Simulation summary

[r2SCAN+U shifted to the HSE06 gap] Sr2MnPdO6 (R-3): refractive index at 589 nm (E ⊥ c) = 3.10, index of refraction for c-polarized light (589 nm) = 3.20
[r2SCAN+rVV10 shifted to the HSE06 gap] Cs2MgTe2 (Ibam): RI at 589 nm (along a) = 2.16, n (E ∥ b, λ = 589 nm) = 2.17, index of refraction for c-polarized light (589 nm) = 2.22
[r2SCAN shifted to the HSE06 gap] NaLiRuCl6 (P-31c): refractive index at 589 nm (E ⊥ c) = 1.91, index of refraction for c-polarized light (589 nm) = 1.89
[r2SCAN shifted to the HSE06 gap] TlV5S8 (Cm): n (E ∥ b, λ = 589 nm) = 3.07, n at 589 nm along the indicatrix axis 23° from the crystallographic c axis = 3.32, refractive index at 589 nm for light polarized at 38° to a = 3.73
[r2SCAN+rVV10 shifted to the HSE06 gap] silver tricyanomethanide (Ima2): RI at 589 nm (along a) = 2.09, n (E ∥ b, λ = 589 nm) = 1.70, index of refraction for c-polarized light (589 nm) = 1.98
[r2SCAN shifted to the HSE06 gap] Li4ScPu3Se8 (R-3m): refractive index at 589 nm (E ⊥ c) = 3.05, index of refraction for c-polarized light (589 nm) = 2.68
[r2SCAN shifted to the HSE06 gap] NaAcW2O8 (I-4): refractive index at 589 nm (E ⊥ c) = 1.98, index of refraction for c-polarized light (589 nm) = 1.94
[r2SCAN+rVV10 shifted to the HSE06 gap] TlCuPaTe3 (Cmcm): RI at 589 nm (along a) = 3.39, n (E ∥ b, λ = 589 nm) = 3.13, index of refraction for c-polarized light (589 nm) = 3.37
[r2SCAN+rVV10 shifted to the HSE06 gap] AgBi3Se5 (C2/m): n at 589 nm along the indicatrix axis 28° from the crystallographic c axis = 5.24, refractive index at 589 nm for light polarized at 32° to a = 5.66, n (E ∥ b, λ = 589 nm) = 6.17
[r2SCAN shifted to the HSE06 gap] Fr2Cu3SnF12 (R-3m): refractive index at 589 nm (E ⊥ c) = 1.53, index of refraction for c-polarized light (589 nm) = 1.46
[r2SCAN shifted to the HSE06 gap + spin-orbit coupling] SrPbGa4O8 (Imm2): RI at 589 nm (along a) = 1.95, n (E ∥ b, λ = 589 nm) = 1.98, index of refraction for c-polarized light (589 nm) = 1.94
[r2SCAN+rVV10 shifted to the HSE06 gap] Cs2Mg2Po3 (C2/m): n (E ∥ b, λ = 589 nm) = 2.53, refractive index at 589 nm nearly normal to the ab plane = 2.54, refractive index at 589 nm for light polarized at 8° to a = 2.61
[r2SCAN+U shifted to the HSE06 gap] TaNbVO6 (P-31c): refractive index at 589 nm (E ⊥ c) = 2.57, index of refraction for c-polarized light (589 nm) = 2.92
[r2SCAN+rVV10 shifted to the HSE06 gap] C12H8N4NiO2 (P21/c): refractive index at 589 nm for light polarized at 33° to a = 1.72, n at 589 nm along the indicatrix axis 35° from the crystallographic c axis = 2.00, n (E ∥ b, λ = 589 nm) = 2.07
[r2SCAN shifted to the HSE06 gap] Cm2ReO5 (I4/m): refractive index at 589 nm (E ⊥ c) = 2.67, index of refraction for c-polarized light (589 nm) = 2.74
[r2SCAN shifted to the HSE06 gap] SrYGaS4 (P21/m): n (E ∥ b, λ = 589 nm) = 2.36, n at 589 nm along the indicatrix axis 40° from the crystallographic c axis = 2.39, refractive index at 589 nm for light polarized at 23° to a = 2.44
[r2SCAN+rVV10 shifted to the HSE06 gap] RbCaBrCl2 (P4mm): refractive index at 589 nm (E ⊥ c) = 1.67, index of refraction for c-polarized light (589 nm) = 1.68
[r2SCAN shifted to the HSE06 gap] Rb2CuFe(CN)6 (I4/mmm): refractive index at 589 nm (E ⊥ c) = 1.72, index of refraction for c-polarized light (589 nm) = 1.68
[r2SCAN shifted to the HSE06 gap] Ba4Ir3NbO12 (R-3m): refractive index at 589 nm (E ⊥ c) = 2.34, index of refraction for c-polarized light (589 nm) = 3.78
[r2SCAN+rVV10 shifted to the HSE06 gap] K8Sb2Se (Immm): RI at 589 nm (along a) = 2.65, n (E ∥ b, λ = 589 nm) = 2.79, index of refraction for c-polarized light (589 nm) = 2.89
[r2SCAN shifted to the HSE06 gap] SrLa2IrO6 (P21/c): n (E ∥ b, λ = 589 nm) = 1.72, refractive index at 589 nm nearly normal to the ab plane = 1.91, refractive index at 589 nm for light polarized at 7° to a = 2.14
[r2SCAN+rVV10 shifted to the HSE06 gap] copper chromium selenophosphate (C2): n (E ∥ b, λ = 589 nm) = 2.11, RI at 589 nm (along a) = 2.50, refractive index at 589 nm normal to the ab plane = 2.54
[r2SCAN shifted to the HSE06 gap] ErPaV2O8 (I-4): refractive index at 589 nm (E ⊥ c) = 2.66, index of refraction for c-polarized light (589 nm) = 2.78
[r2SCAN shifted to the HSE06 gap] Na2ErBiS4 (P2/m): refractive index at 589 nm nearly normal to the ab plane = 2.55, n (E ∥ b, λ = 589 nm) = 2.80, refractive index at 589 nm for light polarized at 5° to a = 2.81
[r2SCAN+rVV10 shifted to the HSE06 gap] C10H16Cl4Se (C2/c): n (E ∥ b, λ = 589 nm) = 1.73, refractive index at 589 nm for light polarized at 16° to a = 1.74, n at 589 nm along the indicatrix axis 28° from the crystallographic c axis = 1.99
[r2SCAN+U+rVV10 shifted to the HSE06 gap] CsCrSn2Br8 (P-1): real part of the refractive index at 589 nm with the electric field 26° off the b axis = 2.15, refractive index at 589 nm for light polarized at 29° to a = 2.21, n at 589 nm along the indicatrix axis 29° from the crystallographic c axis = 2.26
[r2SCAN shifted to the HSE06 gap] anorthite (CaAl2Si2O8) (P-1): n at 589 nm along the indicatrix axis 24° from the crystallographic c axis = 1.57, real part of the refractive index at 589 nm with the electric field 3° off the b axis = 1.58, refractive index at 589 nm for light polarized at 18° to a = 1.59
[r2SCAN shifted to the HSE06 gap] GdY3(PO4)4 (Cm): n at 589 nm along the indicatrix axis 41° from the crystallographic c axis = 1.67, n (E ∥ b, λ = 589 nm) = 1.67, refractive index at 589 nm for light polarized at 49° to a = 1.74
[r2SCAN shifted to the HSE06 gap] antimony sulfate (R-3c): refractive index at 589 nm (E ⊥ c) = 1.80, index of refraction for c-polarized light (589 nm) = 1.77
[r2SCAN+U shifted to the HSE06 gap] MnGa4O8 (C2/m): refractive index at 589 nm for light polarized at 6° to a = 1.98, refractive index at 589 nm nearly normal to the ab plane = 2.10, n (E ∥ b, λ = 589 nm) = 2.11
[r2SCAN+rVV10 shifted to the HSE06 gap] Tl2PrScTe4 (P2/m): n (E ∥ b, λ = 589 nm) = 3.89, n at 589 nm along the indicatrix axis 8° from the crystallographic c axis = 3.93, index of refraction at 589 nm approximately perpendicular to the bc-plane = 4.03
[r2SCAN shifted to the HSE06 gap] Ca2LaTaO6 (R-3): refractive index at 589 nm (E ⊥ c) = 2.01, index of refraction for c-polarized light (589 nm) = 1.99